Compound, Symmetry, System, Method, Remark, Result
In3P2As, P3m1, -, SevenNet-l3i5 (machine-learned potential), without LO-TO splitting, ω_max(Γ) 327 cm^-1
AuAgTe4, P2/c, "+1.5% uniaxial strain along [010], other dimensions held", PBEsol, -, strain energy 0.791 meV per atom; uniaxial normal stress (compression negative) 0.650 GPa